DFT results

Formula & Symmetry & Case & Functional & Remark & Result \\
\hline
Pt(111) surface with a 2,4-pentanedionate adlayer & - & 1.29 nm² cell, acac: acetylacetonate & RPBE//rev-vdW-DF2 & not checked against measurements & mean formation energy per adsorbate at 0.8 per nm², referenced to CH$_4$(g), H$_2$O(g) and H$_2$(g) 7.25 eV; mean formation energy per adsorbate at 1.6 per nm², referenced to CH$_4$(g), H$_2$O(g) and H$_2$(g) 7.34 eV; mean formation energy per adsorbate at 2.3 per nm², referenced to CH$_4$(g), H$_2$O(g) and H$_2$(g) 7.44 eV; mean formation energy per adsorbate at 3.1 per nm², referenced to CH$_4$(g), H$_2$O(g) and H$_2$(g) 7.43 eV; mean formation energy per adsorbate at 4.7 per nm², referenced to CH$_4$(g), H$_2$O(g) and H$_2$(g) 7.89 eV \\
near-interfacial Ge_i defect in a heterostructure of HfO$_2$/SiO$_2$ on Si$_{0.75}$Ge$_{0.25}$(001) epitaxially strained to Si & - & 0.9 Å into the Si0.75Ge0.25 from interface 4, the lower (001) face of Si0.75Ge0.25 against SiO2, bonded to 3 O at charge +2, bonded to 2 Si at charge -1 & TASK & one site in one model; one charge is only metastable; its depth differs with its charge; the same calculation in HSE06 missed its lab check & ε(+2/+1) − E$_{VBM}$, Si$_{0.75}$Ge$_{0.25}$ -0.57 eV; ε(+2/0) − E$_{VBM}$, Si$_{0.75}$Ge$_{0.25}$ -0.46 eV \\
monoclinic HfO2 & P21/c & Sn on Hf's site next to Ta on Hf's site, charge 0, spin 1/2, about C1 symmetry, nucleus: Ta with 7 O at 1.92 to 2.21 Å, part of the defect, 3.45 Å from the atom with the most spin & hybrid DFT (HSE06) & this charge is never the stable one & N↑ − N↓ in the atom's Voronoi cell 0.087 electrons; s-projected spin magnetization within the atom's PAW sphere 0.013 electrons; d-projected spin magnetization within the atom's PAW sphere 0.090 electrons; f component of the site's PAW-sphere spin magnetisation 0.001 electrons \\
amorphous Al$_2$O$_3$ with a surface F coverage of 7.2 nm⁻² & - & etch step *AlF2 + *O + HF(g) + H2O(g) → *AlF2-F + *O-H + H2O(g), where F is shared with Al (HF splitting its H-F bond over AlF2 and O, with H2O as the proton's relay), at a site with one Al that starts bonded to F at 1.65, F at 1.72, O at 1.79 and O at 1.82 Å, 1.11 nm² cell & r2SCAN+rVV10 & not checked against measurements; one patch of a glass that a learned potential made; one site of one small amorphous model; other bonds change too; the surface is metastable, as it has a lower form & net energy change from isolated reactants to isolated products -0.66 eV; energy of the separated products relative to the separated reactants for the best site found -2.09 eV; ΔE$_{rxn}$ from isolated reactants to adsorbed products (before desorption) -1.82 eV \\
SiO$_2$(101) (α-cristobalite) terminated by 2.4 OH and 2.4 trimethylsilyloxy groups per nm² & - & band of the rock of CH3 bonded to Si (mixed with the antisymmetric Si-C stretch of CH3 bonded to Si; motion of the slab's own bonds; the 3rd highest in wavenumber of 3 such; 9 modes per cell), 1.6 nm² cell & DFT (PBEsol) & not checked against measurements; one of several forms of this termination; less sure, as it couples to atoms that were held; rough, from few k-points & integrated IR absorption intensity per cell, summed over both in-plane polarisations 890 km/mol \\
cleavage of SiH$_3$Cl* into SiH$_2$Cl* + H* on a tetragonal WSi$_2$(112) slab terminated by Si and pre-covered by 4.8 CH$_3$ per nm² & - & 1.24 nm² cell & optB88-vdW//rev-vdW-DF2 & not checked against measurements; the surface itself rearranges; the layer rearranges into a higher form than its reference, and a lower one may exist & Δ$_r$E for separately adsorbed species -0.18 eV \\
the reaction CH2C(O)CHCCH* → CH2C(O)CHCC* + H* on Al/Ru-terminated RuAl(110) & - & - & RPBE//rev-vdW-DF2 & - & transition-state energy relative to the adsorbed reactant 0.59 eV \\
CH$_3$OH* → CH$_2$OH* + H* on Ru(10$\bar{1}$5) with 1.2 chd per nm² & - & 1.69 nm² cell, chd: 1,3-cyclohexadiene & optB88-vdW//rev-vdW-DF2 & the same calculation in rev-vdW-DF2 missed its lab check on clean surfaces' barriers & transition-state energy relative to the adsorbed reactant 0.67 eV; E$_{TS}$ − E(separately adsorbed products) 0.90 eV \\
fluorinated bixbyite In$_2$O$_3$(111) at a bridging F coverage of 3.4 nm⁻² & - & etch step *InF + *O + HF(g) + HF(g) → *InF-F + *O-H + HF(g) (HF splitting its H-F bond over InF and O, with a second HF as the proton's relay), at a site with one In that starts bonded to O at 2.15, O at 2.16, O at 2.20, O at 2.25, O at 2.27 and F at 2.28 Å, 1.78 nm² cell & r2SCAN+rVV10 & - & slab valence band maximum (VBM) including surface states, relative to vacuum, before reaction -7.26 eV; energy of the lowest unoccupied state of the initial slab, referenced to vacuum -5.52 eV; vacuum-referenced energy of the slab's highest occupied state after reaction and desorption of any volatile product -7.43 eV; E$_{LUMO}$ − E$_{vac}$ of the slab (after the step, any gaseous product desorbed) -5.66 eV \\
hexagonal GaN & - & defect pair of a substitutional S impurity at the N site and a substitutional Ca impurity at the Ga site, charge +1, spin 1/2, about Cs symmetry, nucleus: Ga with 4 N at 1.92 to 1.95 Å, 1.95 Å from the atom with the most spin, mean of 2 alike & r2SCAN on HSE06 geometries & - & ⁶⁹Ga quadrupole coupling constant 16.5 MHz; N↑ − N↓ in the atom's Voronoi cell -0.008 electrons \\
Mo(N(CH3)2)4 adsorbed on Mo(110) precovered with 5.7 CH3 per nm² & - & 1.75 nm² cell & optB88-vdW//rev-vdW-DF2 & the same calculation in rev-vdW-DF2 missed its lab check on clean surfaces; an adsorbed state may be short-lived & coverage-induced change in adsorption energy from the clean surface (positive if weaker) 3.08 eV \\
Ta-site Nb in amorphous TaC & - & mean over sites & PBEsol on r2SCAN geometries & not checked against measurements; a learned potential made the glass & E$_f$ of the substitutional defect relative to bulk Nb and bulk Ta -0.05 eV \\